Crystal  Case  Method  Result
gaseous α-terpinene  name: 1-isopropyl-4-methyl-1,3-cyclohexadiene  ωB97M-V//ωB97X-D3(BJ)  C 2p share of the orbital emptied by vertical ionization 89 %; H 1s share of the orbital emptied by vertical ionization 10 %; root-mean-square radius of the orbital emptied by vertical ionization 2.0 Å
gaseous SiMe3(OH)  name: hydroxytrimethylsilane  ωB97M-V//ωB97X-D3(BJ)  C 2p share of the orbital emptied by vertical ionization 54 %; O 2p share of the orbital emptied by vertical ionization 27 %; Si 3p share of the orbital emptied by vertical ionization 7 %; H 1s share of the orbital emptied by vertical ionization 6 %; root-mean-square radius of the orbital emptied by vertical ionization 1.9 Å
gaseous Ru(C4H6)(CO)3  name: (butadiene)tricarbonylruthenium  ωB97M-V//ωB97X-D3(BJ)  C 2p share of the orbital emptied by vertical ionization 44 %; Ru 4d share of the orbital emptied by vertical ionization 36 %; C 2s share of the orbital emptied by vertical ionization 8 %; O 2p share of the orbital emptied by vertical ionization 6 %; root-mean-square radius of the orbital emptied by vertical ionization 1.9 Å
gaseous GaMe2(CF3)  name: dimethyl(trifluoromethyl)gallium  ωB97M-V//ωB97X-D3(BJ)  C 2p share of the orbital emptied by vertical ionization 40 %; F 2p share of the orbital emptied by vertical ionization 27 %; Ga 4p share of the orbital emptied by vertical ionization 13 %; C 2s share of the orbital emptied by vertical ionization 11 %; share of the orbital emptied by vertical ionization that lies outside the free atoms' occupied shells 4 %; root-mean-square radius of the orbital emptied by vertical ionization 2.0 Å